Computed values

crystal  symmetry  case  method  remark  γ_surf [J m⁻²]  observed
tetragonal AuIn8  I4/mmm, no. 139  (101) slab, 8.2 Å thick layer  HISS  doubtful: it includes the strain energy of another functional's geometry  0.37  -
Ca2MgPd2  Immm  (100) surface, 6.5 Å film  SevenNet-l3i5 (machine-learned potential)  -  0.69  -
L21 ZrCo2Al  -  (110) slab, 6.4 Å thick layer  HSE12s  doubtful: it includes the strain energy of another functional's geometry  2.04  -
monoclinic Mg2Ga2Al3  C2/m, no. 12  (100) slab, 9.4 Å thick layer  PET-MAD-S 1.6 (machine-learned potential)  -  0.78  -
cubic TiRhCuSn  F-43m, no. 216  (110) slab, 8.8 Å thick layer  r2SCAN+SOC  doubtful: it includes the strain energy of another functional's geometry  1.50  -
rhombohedral Au3Cu  R-3m, no. 166  (11-20) slab, 5.7 Å thick layer  r2SCAN  -  1.16  -
orthorhombic VNbO4  Pbcn, no. 60  (010) slab, 5.7 Å thick layer  HSE06  doubtful: it includes the strain energy of another functional's geometry  0.77  -
monoclinic Ba2V2O7  C2/m, no. 12  (110) slab, 6.2 Å thick layer  HSE06  doubtful: the cells may differ in a second way, such as a distortion that only some of them made, so their differences needn't come from the stated change  0.47  -
hexagonal LaH3O3  P63/m  (0001) surface, 3.8 Å film  BLYP  doubtful: it includes the strain energy of another functional's geometry  0.32  -
tetragonal Ti5NbCo4  P4/mmm, no. 123  (110) slab, 4.2 Å thick layer  PBEsol  -  2.02  -
orthorhombic MgPd2  Pnma, no. 62  (001) slab, 8.1 Å thick layer  HSE06  doubtful: it includes the strain energy of another functional's geometry  1.43  -
orthorhombic SnPtO4  Cmmm, no. 65  (100) slab, 16.3 Å thick layer  HSEsol  doubtful: it includes the strain energy of another functional's geometry  1.95  -
tetragonal Al2PSb  I-42d, no. 122  (110) slab, 10.3 Å thick layer  HSE06  -  0.77  -
hexagonal CoNi  P-6m2, no. 187  (11-20) slab, 6.1 Å thick layer  PBEsol  -  2.93  -
rhombohedral SrIrZn2  R-3m, no. 166  (11-20) slab, 4.3 Å thick layer  PET-OMAD-S (machine-learned potential)  -  1.00  -
tetragonal Cd5STe4  I-4m2, no. 119  (100) slab, 4.5 Å thick layer  HSE06  -  0.20  -
orthorhombic BaCaSn  Pnma, no. 62  (010) slab, 10.5 Å thick layer  MACE-MPA-0 (machine-learned potential)  -  0.53  -
monoclinic TiMo3  P21/m, no. 11  (010) slab, 6.6 Å thick layer  r2SCAN  -  2.84  -
tetragonal Sc3AuAl2  P4/mmm, no. 123  (110) slab, 12.0 Å thick layer  PET-OMat-S (machine-learned potential)  -  1.20  -
hexagonal IrCo2Ni  P-6m2, no. 187  (11-20) slab, 7.8 Å thick layer  HSE06  doubtful: it includes the strain energy of another functional's geometry  1.99  -
rhombohedral CaLa2Ir  R-3m, no. 166  (11-20) slab, 8.3 Å thick layer  PBEsol  -  0.86  -
trigonal Mn2Rh3Sb  P-3m1, no. 164  (11-20) slab, 8.7 Å thick layer  HSEsol  doubtful: it includes the strain energy of another functional's geometry  1.78  -
rhombohedral PbSnPo2  R-3m, no. 166  (11-20) slab, 9.2 Å thick layer  PBEsol  -  0.29  -
CdHgZn3Te5  Cm  (010) surface, 8.8 Å film  PBEsol+D3(BJ)  doubtful: it includes the strain energy of another functional's geometry  0.56  -
tetragonal BeHg3S4  I-42m, no. 121  (100) slab, 5.6 Å thick layer  HSE06  -  0.59  -
monoclinic Rb4Hg2O  C2/m, no. 12  (110) slab, 12.3 Å thick layer  HISS  doubtful: it includes the strain energy of another functional's geometry  0.12  -
tetragonal U2RhC2  I4/mmm, no. 139  (001) slab, 6.2 Å thick layer  mBEEF  doubtful: it includes the strain energy of another functional's geometry  1.83  -
trigonal PdNiAuIn2  P3m1, no. 156  (11-20) slab, 6.5 Å thick layer  HSE06  doubtful: it includes the strain energy of another functional's geometry  1.00  -
tetragonal FrLiHgSe2  I-4m2, no. 119  (100) slab, 6.6 Å thick layer  r2SCAN  -  0.40  -
trigonal Pb2CdSTe2  P-3m1, no. 164  (11-20) slab, 6.5 Å thick layer  PBEsol  -  0.43  -
hcp Co  P63/mmc  (0001) surface, 9.9 Å film  PBEsol  -  2.54  Co (β (HCP), P63/mmc): mean surface energy = 2.1 J/m²
tetragonal MgAgCu2  I-4m2, no. 119  (100) slab, 7.7 Å thick layer  HSE06  doubtful: it includes the strain energy of another functional's geometry  1.07  -